Computed values

MnFe$_4$Ni$_5$(110) surface [P4/m], 15.6 Å film by r2SCAN => surface energy γ 2.62 J m⁻²
MgPtPdAl(110) surface [F-43m], 4.4 Å film by MACE-MPA-0 (machine-learned potential) => surface energy γ 1.04 J m⁻²
MgLaIrGe2 [I-4m2], (100) surface, 10.4 Å film by BEEF-vdW (remark: doubtful: it includes the strain energy of another functional's geometry) => surface energy γ 1.26 J m⁻²
IrNi(10-10) surface [R-3m], 6.1 Å film by MACE-MPA-0 (machine-learned potential) => surface energy γ 2.33 J m⁻²
Ga$_2$Al$_3$As$_4$Sb(010) surface [Imm2], 8.2 Å film by PBEsol => surface energy γ 0.71 J m⁻²
Cd4S3Se [C2/m], (010) surface, 5.8 Å film by r2SCAN => surface energy γ 0.85 J m⁻²
Mg$_2$CdHgTe$_4$(11-20) surface [P3m1], 4.6 Å film by vdW-DF2 (remark: doubtful: it includes the strain energy of another functional's geometry) => surface energy γ 0.28 J m⁻²
Pt$_8$PdCu$_2$(001) surface [C2/m], 11.8 Å film by EAM (force field) => surface energy γ 2.63 J m⁻²
Pd$_4$SiP(110) surface [I4$_1$/amd], 8.0 Å film by MS-PBEl (remark: doubtful: it includes the strain energy of another functional's geometry) => surface energy γ 0.99 J m⁻²
ScCu$_2$Al(110) surface [Fm-3m], 4.3 Å film by PBEsol => surface energy γ 1.58 J m⁻²
orthorhombic perovskite scandium aluminate(100) surface, 7.8 Å film by mBEEF (remark: doubtful: it includes the strain energy of another functional's geometry) => surface energy γ 1.68 J m⁻²
Au$_2$AgZn(11-20) surface [R-3m], 5.8 Å film by HSE06 (remark: doubtful: it includes the strain energy of another functional's geometry) => surface energy γ 0.90 J m⁻²
Li$_2$SrSe$_2$(11-20) surface [P-3m1], 6.4 Å film by r2SCAN => surface energy γ 0.63 J m⁻²
PtPd$_2$Te$_6$(10-10) surface [R-3], 8.1 Å film by r2SCAN => surface energy γ 0.67 J m⁻²
Zr$_2$Co$_2$Au(100) surface [P4/mbm], 10.3 Å film by LDA (remark: doubtful: it includes the strain energy of another functional's geometry) => surface energy γ 2.28 J m⁻²
TlGaO$_2$(010) surface [Ima2], 8.0 Å film by HSE06 => surface energy γ 0.73 J m⁻²
Zr$_2$Ni$_3$CuGa$_2$(11-20) surface [P3m1], 8.2 Å film by HSE06 (remark: doubtful: it includes the strain energy of another functional's geometry) => surface energy γ 2.01 J m⁻²
ScAu$_5$(10-10) surface [P-62m], 13.0 Å film by r2SCAN => surface energy γ 1.03 J m⁻²
RuPdGa$_2$(110) surface [Fm-3m], 4.3 Å film by HSEsol (remark: doubtful: it includes the strain energy of another functional's geometry) => surface energy γ 1.67 J m⁻²
BaNiSn(001) surface [P2$_1$3], 3.4 Å film by r2SCAN => surface energy γ 0.80 J m⁻²
CsYMnBr6 [P312], (11-20) surface, 3.5 Å film by HISS (remark: doubtful: it includes the strain energy of another functional's geometry) => surface energy γ 0.15 J m⁻²
Fe2Co2Ni [I4mm], (100) surface, 4.9 Å film by HSE06 (remark: doubtful: it includes the strain energy of another functional's geometry) => surface energy γ 2.10 J m⁻²
Y$_2$Ni$_2$Ga(100) surface [Immm], 4.1 Å film by HSE06 (remark: doubtful: it includes the strain energy of another functional's geometry) => surface energy γ 1.35 J m⁻²
L21 ScAu$_2$Al(110) surface, 11.5 Å film by r2SCAN => surface energy γ 1.20 J m⁻²